transition-state theory on r²SCAN+rVV10 gives the reaction O-H* + MoOCl4 → O-MoOCl3* + HCl at a full inhibitor layer of bis(dimethylamino)dimethylsilane (bound by SiMe2(NMe2)2 + H* → SiC4H12N* + C2H7N; 2.1 per nm²) on amorphous SiO2 with 4.1 OH per nm² (1.45 nm² cell, gas at 10 Pa) (remark: not checked against measurements; one patch of a glass that a learned potential made; the slab has a lower form; with estimated vibrations) a log k$_b$ (base 10, backward reaction, s⁻¹) at 400 °C of 11.1 and a log10 of the reaction probability at 400 °C of -7.0.